r2SCAN meta-GGA gives Ca2Ag5Zn12 [No. 166] an imaginary part of the dielectric constant due to interband transitions at 0.5 eV of 148, an imaginary part of the dielectric constant due to interband transitions at 0.75 eV of 101, an imaginary part of the dielectric constant due to interband transitions at 1 eV of 60, an imaginary part of the dielectric constant due to interband transitions at 1.25 eV of 40, an imaginary part of the dielectric constant due to interband transitions at 1.5 eV of 22 and an imaginary part of the dielectric constant due to interband transitions at 2 eV of 13. r2SCAN meta-GGA predicts that Ti4WAu3 [No. 123] has an atomic volume of 16.9 Å3/atom. r2SCAN meta-GGA predicts that Na2USiO6 [I41/acd] has an energy above the convex hull of 49 meV/atom, an energy of cohesion of 5.78 eV atom⁻¹, a density ρ of 4.87 g/cm³ and a ΔEf with SOC of -2.862 eV atom⁻¹. Measurements on Na2USiO6 (I41/acd) find a density of 4.85 g/cm³ (single crystal). r2SCAN+U+rVV10 predicts that FrTi2Br7 [No. 11] has an electron density-of-states effective mass of 11 m₀, an effective DOS Nc (T = 300 K) of 9.7e+20 cm⁻³, an energy offset of the next same-spin conduction band of 0.09 eV, a hole DOS mass mdh of 19 m₀, an effective density of states in the valence band at room temperature of 2.1e+21 cm⁻³ and a VB1–VB2 splitting in the spin channel of the VBM of 0.00 eV. r2SCAN meta-GGA predicts that Mg3Au2Ga4 [No. 12] has a lightness (L*) of 86, a color coordinate a* of 0.00, a b* of 0.00 and a colour coordinate C* (CIELAB) of 0.00. HSE06 hybrid DFT gives SmBi3S6 [No. 11] (remark: 4f levels left out) a calculated Eg^dir of 2.00 eV. r2SCAN meta-GGA predicts that Cu(IO3)2 [P21] has an elastic stiffness constant C44 of 31.5 GPa, an elastic stiffness constant C55 of 30.6 GPa, an elastic stiffness constant C66 of 19.0 GPa, an elastic stiffness constant C15 of 14.3 GPa, an elastic stiffness constant C25 of 1.3 GPa and an elastic stiffness constant C35 of 7.4 GPa. r2SCAN+U gives CoGaAlO4 [No. 76] a slope of Eg versus pressure of 25.9 meV/GPa, a calculated volumetric deformation potential of the energy gap of -5.55 eV, a calculated volume deformation potential of the minimum direct band gap of -5.53 eV, a normalized volume derivative of the magnetic moment, (V/M)(dM/dV) of 0.01 and a B of 215 GPa. r2SCAN+U gives NaCrTiO4 [No. 74] a maximum spin moment within an atomic sphere of 2.47 μB and a stabilization energy of the best altermagnetic state over the best competing magnetic state of -3.6 meV per magnetic atom. r2SCAN meta-GGA predicts that Ba2NiCoN2 [No. 47] has a density ρ of 6.21 g/cm³. r2SCAN meta-GGA gives K3Ta3O6(BO3)2 [P-62m] an effective mass of electrons of 0.63 m₀. r2SCAN meta-GGA gives SmPtF7 [No. 14] a Pugh's ratio B/G of 1.74, a P-wave velocity VP of 3.90 km/s, a shear-wave speed cs of 2.23 km/s, a Debye-averaged speed of sound of 2.48 km/s, a Debye temperature of 301 K and a κ_min of 0.78 W/(m·K).